Computed values

Within PBEsol, the band of the torsion of OH bonded to Hf (one mode per cell) at the reacting site after the step Hf-O-H* + SiMe3(NMe2) → Hf-O-SiMe3* + HNMe2 (earlier: HfCl4 binds at O-H and loses Cl as HCl, then H2O replaces the grafted group's Cl with OH, releasing HCl (three times)) on (101)-oriented alpha-cristobalite SiO2 with 4.9 Q3 Si-OH surface sites per nm² (1.6 nm² surface cell) (remark: not checked against measurements; another conformer than in r2SCAN+rVV10; a dipole slope is far from the other methods'; the product may have lower forms; less sure, as it couples to atoms that were held) is found to have an infrared intensity per cell for polarization perpendicular to the surface of 7.4 km/mol.
The band of the C-C stretch of CH2 bonded to C and Si (mixed with the rock of CH3 bonded to C; C-C stretch of CH3 bonded to C; the lower in wavenumber of 2 such; one mode per cell) at the reacting site after the step N-H* + Si(nPr)Cl3 → N-Si(nPr)Cl2* + HCl on β-Si3N4(0001) with 6.0 NH2 and 6.0 NH per nm² (1.5 nm² cell) was studied in PBEsol (remark: not checked against measurements; the product may have lower forms), where its infrared intensity per cell for polarization perpendicular to the surface equals 1.9 km/mol.